Simulation summary

1. zinc-blende cadmium(II) oxide: r²SCAN (remark: doubtful: the gap is so narrow that the bands may be crossed or inverted) calculated direct band gap 0.042 eV; vs observed: CdO (Fm-3m): smallest direct gap = 2.29 eV (polycrystal, optical, degenerate n-type, annealed at 1000 C, Burstein-shifted, photocurrent spectroscopy)